Simulation summary

monoclinic Mg6STe5 (C2/m) was studied in r2SCAN meta-GGA, where its shear modulus (Hill average) equals 35.79 GPa, its Young's modulus (Hill average) equals 87.69 GPa, its Poisson's ratio (Hill average) equals 0.225, its longitudinal speed of sound in a polycrystal equals 4.704 km/s, its transverse speed of sound in a polycrystal equals 2.802 km/s and its elastic Debye temperature equals 316.8 K.
orthorhombic PbPd2 (Pnma) was studied in PET-MAD-S 1.6 (machine-learned potential), where its shear modulus (Hill average) equals 18.45 GPa, its Young's modulus (Hill average) equals 52.12 GPa, its highest zone-centre vibration of the computed cell equals 154.0 cm⁻¹, its Poisson's ratio (Hill average) equals 0.412, its longitudinal speed of sound in a polycrystal equals 3.104 km/s and its transverse speed of sound in a polycrystal equals 1.198 km/s.
monoclinic Pb6SSe5 (C2/m) was studied in MACE-MPA-0 (machine-learned potential), where its shear modulus (Hill average) equals 22.02 GPa, its Young's modulus (Hill average) equals 56.69 GPa, its highest zone-centre vibration of the computed cell equals 204.5 cm⁻¹, its Poisson's ratio (Hill average) equals 0.287, its longitudinal speed of sound in a polycrystal equals 3.079 km/s and its transverse speed of sound in a polycrystal equals 1.683 km/s.
Within SevenNet-0 (machine-learned potential), rhombohedral Pb4S2Se3Sn (R-3m) is found to have a shear modulus (Hill average) of 20.15 GPa, a Young's modulus (Hill average) of 52.72 GPa, an elastic constant C11 of 72.06 GPa, an elastic constant C12 of 27.97 GPa, an elastic constant C13 of 37.94 GPa and an elastic constant C33 of 59.71 GPa.
orthorhombic Ca2GeTe3 (Immm) was studied in PBE0, where its shear modulus (Hill average) equals 27.71 GPa, its Young's modulus (Hill average) equals 68.46 GPa, its Poisson's ratio (Hill average) equals 0.235, its longitudinal speed of sound in a polycrystal equals 4.071 km/s, its transverse speed of sound in a polycrystal equals 2.395 km/s and its elastic Debye temperature equals 252.4 K.
Within PET-OMAD-S (machine-learned potential), orthorhombic B8Ir3Pt (Fmm2) is found to have a shear modulus (Hill average) of 68.95 GPa, a Young's modulus (Hill average) of 190.9 GPa, a highest zone-centre vibration of the computed cell of 803.5 cm⁻¹, an energy of mixing from IrB2 and PtB2 in the Pmmn structure of 2.656 meV/atom, a Poisson's ratio (Hill average) of 0.385 and a longitudinal speed of sound in a polycrystal of 5.412 km/s.
Within SevenNet-0 (machine-learned potential), rhombohedral ordered Mg0.5Cd0.5SnO3 (R3) is found to have a shear modulus (Hill average) of 50.51 GPa, a Young's modulus (Hill average) of 134.4 GPa, a highest zone-centre vibration of the computed cell of 582.9 cm⁻¹, an energy of mixing from CdSnO3 and MgSnO3 in the R-3 structure of 7.142 meV/atom, a Poisson's ratio (Hill average) of 0.330 and a longitudinal speed of sound in a polycrystal of 5.670 km/s.
SrPbTe2 (P-31m) was studied in r2SCAN meta-GGA, where its shear modulus (Hill average) equals 19.65 GPa, its Young's modulus (Hill average) equals 50.22 GPa, its energy of mixing from SrTe and PbTe in the P63/mmc structure equals 1.037 meV/atom, its Poisson's ratio (Hill average) equals 0.278, its longitudinal speed of sound in a polycrystal equals 3.212 km/s and its transverse speed of sound in a polycrystal equals 1.783 km/s.
Within PET-OMat-S (machine-learned potential), MnCo2Al3 (P4/mmm) is found to have a shear modulus (Hill average) of 89.23 GPa, a Young's modulus (Hill average) of 225.2 GPa, an elastic constant C11 of 279.2 GPa, an elastic constant C12 of 101.5 GPa, an elastic constant C13 of 130.3 GPa and an elastic constant C33 of 170.1 GPa.
Within PET-OMat-S (machine-learned potential), hexagonal P3Sc4Te (P6_3/mmc) is found to have a shear modulus (Hill average) of 55.60 GPa, a Young's modulus (Hill average) of 137.2 GPa, an elastic constant C11 of 153.0 GPa, an elastic constant C12 of 47.24 GPa, an elastic constant C13 of 57.88 GPa and an elastic constant C33 of 140.3 GPa.
Within SevenNet-l3i5 (machine-learned potential), rhombohedral Lu4O9Sr3 (R32) is found to have a shear modulus (Hill average) of 56.67 GPa, a Young's modulus (Hill average) of 146.2 GPa, an elastic constant C11 of 208.1 GPa, an elastic constant C12 of 91.44 GPa, an elastic constant C13 of 54.22 GPa and an elastic constant C33 of 229.5 GPa.
orthorhombic CNSc8Si4 (Cmmm) was studied in MACE-MPA-0 (machine-learned potential), where its shear modulus (Hill average) equals 58.41 GPa, its Young's modulus (Hill average) equals 147.0 GPa, its highest zone-centre vibration of the computed cell equals 606.6 cm⁻¹, its energy of mixing from Sc4Si2N and Sc4Si2C in the I4/mmm structure equals -7.615 meV/atom, its Poisson's ratio (Hill average) equals 0.259 and its longitudinal speed of sound in a polycrystal equals 7.415 km/s.
Within MACE-MPA-0 (machine-learned potential), tetragonal GeO5Sc2 (I4_1/amd) is found to have a shear modulus (Hill average) of 71.28 GPa, a Young's modulus (Hill average) of 184.1 GPa, an elastic constant C11 of 305.8 GPa, an elastic constant C12 of 112.4 GPa, an elastic constant C13 of 95.32 GPa and an elastic constant C33 of 170.2 GPa.
cubic BeCd3Te4 (P-43m) was studied in HSE06 hybrid DFT, where its shear modulus (Hill average) equals 19.13 GPa, its Young's modulus (Hill average) equals 50.15 GPa, its elastic constant C11 equals 60.92 GPa, its elastic constant C12 equals 35.76 GPa, its elastic constant C44 equals 25.34 GPa and its Poisson's ratio (Hill average) equals 0.311.
monoclinic ordered Ba0.5Ca1.5AuO2Cl (Pm) was studied in SevenNet-0 (machine-learned potential), where its shear modulus (Hill average) equals 19.19 GPa, its Young's modulus (Hill average) equals 51.48 GPa, its highest zone-centre vibration of the computed cell equals 546.5 cm⁻¹, its energy of mixing from Ba2AuO2Cl and Ca2AuO2Cl in the R-3m structure equals 34.30 meV/atom, its Poisson's ratio (Hill average) equals 0.341 and its longitudinal speed of sound in a polycrystal equals 3.953 km/s.
Within SevenNet-0 (machine-learned potential), SrCa5SSe3Te2 (Cm) is found to have a shear modulus (Hill average) of 21.98 GPa, a Young's modulus (Hill average) of 56.29 GPa, a highest zone-centre vibration of the computed cell of 208.8 cm⁻¹, an energy of mixing from Ca6SSe3Te2 and Sr6SSe3Te2 in the C2/m structure of 8.217 meV/atom, a Poisson's ratio (Hill average) of 0.280 and a longitudinal speed of sound in a polycrystal of 4.320 km/s.
Within MACE-MPA-0 (machine-learned potential), hexagonal Au2La3Mg3Pd (P-62m) is found to have a shear modulus (Hill average) of 21.16 GPa, a Young's modulus (Hill average) of 56.71 GPa, an elastic constant C11 of 82.62 GPa, an elastic constant C12 of 35.93 GPa, an elastic constant C13 of 55.36 GPa and an elastic constant C33 of 75.37 GPa.
cubic CuSbSn (F-43m) was studied in DFT (PBEsol), where its shear modulus (Hill average) equals 32.18 GPa, its Young's modulus (Hill average) equals 84.44 GPa, its elastic constant C11 equals 150.2 GPa, its elastic constant C12 equals 37.07 GPa, its elastic constant C44 equals 21.65 GPa and its Poisson's ratio (Hill average) equals 0.312.
Within SevenNet-l3i5 (machine-learned potential), K4Ag2SbBi (Amm2) is found to have a shear modulus (Hill average) of 6.90 GPa, a Young's modulus (Hill average) of 18.04 GPa, a highest zone-centre vibration of the computed cell of 181.8 cm⁻¹, a Poisson's ratio (Hill average) of 0.307, a longitudinal speed of sound in a polycrystal of 2.479 km/s and a transverse speed of sound in a polycrystal of 1.309 km/s.
Within PET-MAD-S 1.6 (machine-learned potential), monoclinic Ir5Mo (C2/m) is found to have a shear modulus (Hill average) of 192.9 GPa, a Young's modulus (Hill average) of 468.2 GPa, a Poisson's ratio (Hill average) of 0.214, a longitudinal speed of sound in a polycrystal of 5.116 km/s, a transverse speed of sound in a polycrystal of 3.087 km/s and an elastic Debye temperature of 417.1 K.
Within PET-OMAD-S (machine-learned potential), rhombohedral SeTe2Zr3 (R32) is found to have a shear modulus (Hill average) of 65.64 GPa, a Young's modulus (Hill average) of 162.9 GPa, a highest zone-centre vibration of the computed cell of 234.5 cm⁻¹, an energy of mixing from ZrTe and ZrSe in the P-6m2 structure of 42.66 meV/atom, a Poisson's ratio (Hill average) of 0.241 and a longitudinal speed of sound in a polycrystal of 5.034 km/s.
hexagonal GeNi2Y (P6_3/mmc) was studied in MACE-MPA-0 (machine-learned potential), where its shear modulus (Hill average) equals 59.16 GPa, its Young's modulus (Hill average) equals 148.2 GPa, its elastic constant C11 equals 216.3 GPa, its elastic constant C12 equals 82.72 GPa, its elastic constant C13 equals 46.87 GPa and its elastic constant C33 equals 142.0 GPa.
trigonal Al2C2Hf3V (P3m1) was studied in PET-OMat-S (machine-learned potential), where its shear modulus (Hill average) equals 99.61 GPa, its Young's modulus (Hill average) equals 242.2 GPa, its elastic constant C11 equals 274.1 GPa, its elastic constant C12 equals 76.55 GPa, its elastic constant C13 equals 77.97 GPa and its elastic constant C33 equals 266.2 GPa.
Within EAM (force field), rhombohedral AuNiPd2 (R-3m) is found to have a shear modulus (Hill average) of 41.59 GPa, a Young's modulus (Hill average) of 115.5 GPa, an elastic constant C11 of 241.0 GPa, an elastic constant C12 of 144.1 GPa, an elastic constant C13 of 130.4 GPa and an elastic constant C33 of 251.7 GPa.
Within MACE-MPA-0 (machine-learned potential), tetragonal ordered Mg0.2Cd0.8O (I4/m) is found to have a shear modulus (Hill average) of 48.89 GPa, a Young's modulus (Hill average) of 129.7 GPa, an elastic constant C11 of 182.3 GPa, an elastic constant C12 of 93.56 GPa, an elastic constant C13 of 95.57 GPa and an elastic constant C33 of 189.8 GPa.
YNi2Cu (R-3m) was studied in PET-OMat-S (machine-learned potential), where its shear modulus (Hill average) equals 36.31 GPa, its Young's modulus (Hill average) equals 96.76 GPa, its elastic constant C11 equals 189.2 GPa, its elastic constant C12 equals 84.05 GPa, its elastic constant C13 equals 49.35 GPa and its elastic constant C33 equals 140.7 GPa.
chalcopyrite As2MgSi (I-42d) was studied in PET-OMAD-S (machine-learned potential), where its shear modulus (Hill average) equals 23.42 GPa, its Young's modulus (Hill average) equals 62.15 GPa, its elastic constant C11 equals 89.67 GPa, its elastic constant C12 equals 44.64 GPa, its elastic constant C13 equals 52.67 GPa and its elastic constant C33 equals 64.47 GPa.
Mo3N2 (R-3m) was studied in SevenNet-0 (machine-learned potential), where its shear modulus (Hill average) equals 90.67 GPa, its Young's modulus (Hill average) equals 249.8 GPa, its elastic constant C11 equals 458.5 GPa, its elastic constant C12 equals 287.1 GPa, its elastic constant C13 equals 236.2 GPa and its elastic constant C33 equals 637.7 GPa.
triclinic Co2Cu6NiPd2Pt5 (P1) was studied in PET-OMat-S (machine-learned potential), where its shear modulus (Hill average) equals 57.04 GPa, its Young's modulus (Hill average) equals 154.5 GPa, its highest zone-centre vibration of the computed cell equals 250.7 cm⁻¹, its energy of mixing from Co2Ni3Pt5Cu6 and Co2Pd3Pt5Cu6 in the P1 structure equals 9.828 meV/atom, its Poisson's ratio (Hill average) equals 0.354 and its longitudinal speed of sound in a polycrystal equals 4.322 km/s.
Within PET-OMat-S (machine-learned potential), TaV2Ni6Zn3 (Cmmm) is found to have a shear modulus (Hill average) of 73.48 GPa, a Young's modulus (Hill average) of 193.3 GPa, a highest zone-centre vibration of the computed cell of 275.2 cm⁻¹, an energy of mixing from VNi2Zn and TaNi2Zn in the P4/mmm structure of -8.308 meV/atom, a Poisson's ratio (Hill average) of 0.316 and a longitudinal speed of sound in a polycrystal of 5.418 km/s.
Within DFT-LDA, RbAuS2 (P4/mbm) is found to have a shear modulus (Hill average) of 17.10 GPa, a Young's modulus (Hill average) of 44.26 GPa, an elastic constant C11 of 49.95 GPa, an elastic constant C12 of 20.21 GPa, an elastic constant C13 of 20.80 GPa and an elastic constant C33 of 120.9 GPa.
trigonal Br6CsGeSb (P312) was studied in DFT (PBEsol), where its shear modulus (Hill average) equals 3.66 GPa, its Young's modulus (Hill average) equals 9.97 GPa, its elastic constant C11 equals 20.17 GPa, its elastic constant C12 equals 12.39 GPa and its elastic constant C13 equals 9.13 GPa.